Calculated properties

Compound; Space group; Method; Remark; Onset of direct absorption at 1 per μm [eV]; Calculated onset above band gap [eV]; Onset of direct absorption at 10 per μm [eV]; Direct absorption at 589 nm [per μm]; Efficiency of an ideal solar cell 0.5 μm thick by direct absorption [%]
Tl2UF8; I4/mmm; r2SCAN shifted to the HSE06 gap; -; 2.79; 0.04; 2.94; 0.00; 7.0
KCu4(PO4)3; P-1; r2SCAN shifted to the HSE06 gap; -; 3.83; 0.09; 4.06; 0.00; 0.2
GdBiO3; Cm; r2SCAN shifted to the HSE06 gap; -; 4.30; 0.17; 4.89; 0.00; 0.0
strontiohurlbutite (SrBe2(PO4)2); -; r2SCAN shifted to the HSE06 gap; -; 8.84; 1.11; 9.34; 0.00; 0.0
C28H20Cl6FeN4; P-1; r2SCAN+rVV10 shifted to the HSE06 gap; -; 3.14; 0.02; 3.20; 0.00; 2.7
BaTiSiO5; C2/c; r2SCAN shifted to the HSE06 gap; -; 4.19; 0.06; 4.43; 0.00; 0.0
Ca2MnWN4; Pmn2_1; r2SCAN shifted to the HSE06 gap; -; 3.17; 0.11; 3.24; 0.00; 2.9
CuNiF4; Cmmm; r2SCAN+U shifted to the HSE06 gap; -; 3.91; 0.24; 4.45; 0.00; 0.2
RbCdZrF7; Cmcm; r2SCAN shifted to the HSE06 gap; -; 8.20; 0.66; 8.80; 0.00; 0.0
Cs3PmAc2Se6; C2/m; r2SCAN+rVV10 shifted to the HSE06 gap; 4f levels left out; 3.26; 0.27; 3.43; 0.00; 2.3
Mg2TaMoO6; R3; r2SCAN+U shifted to the HSE06 gap; -; 3.15; 0.05; 3.39; 0.00; 3.0
MnOF; C2/m; r2SCAN+U shifted to the HSE06 gap; -; 3.50; 0.47; 4.49; 0.00; 1.1
C14H14N2O4; P-1; r2SCAN+rVV10 shifted to the HSE06 gap; -; 4.37; 0.07; 4.74; 0.00; 0.0
PmBr2Cl; Cmcm; r2SCAN+rVV10 shifted to the HSE06 gap; 4f levels left out; 4.64; 0.51; 5.07; 0.00; 0.0
RaMgS2; Pmmn; r2SCAN+rVV10 shifted to the HSE06 gap; -; 3.98; 0.56; 4.54; 0.00; 0.2
SiOF2; P2_1; r2SCAN+rVV10 shifted to the HSE06 gap; -; 9.70; 0.84; 10.49; 0.00; 0.0